a bilayer of BiTeCl (Te-Bi-Cl from the bottom) on BiTeCl (Cl-Bi-Te from the bottom) in AcB BaC stacking, sites lettered from the bottom, anions in capitals; r2SCAN+rVV10 (remark: not checked against measurements); relative stacking energy, referenced to AcB CbA 87.14 meV per unit cell; vertical separation between the closest atomic planes of neighboring layers 4.125 Å
bilayer of BiTeBr (Te-Bi-Br from the bottom) on BiTeBr (Br-Bi-Te from the bottom) in AcB BaC stacking, stacking listed bottom to top, anions in uppercase; optB86b-vdW (remark: not checked against measurements; sensitive to the choice of valence shells); relative stacking energy, referenced to AcB CbA 96.45 meV per unit cell; vertical separation between the closest atomic planes of neighboring layers 3.965 Å
bilayer of ZrSSe (S-Zr-Se from the bottom) on ZrSSe (Se-Zr-S from the bottom) in AcB BaC stacking, stacking listed bottom to top, anions in uppercase; HSE06-D3(BJ) on r2SCAN+rVV10 geometries (remark: not checked against measurements; sensitive to the layer spacing, which this method didn't relax); relative stacking energy, referenced to AcB CbA 86.98 meV per unit cell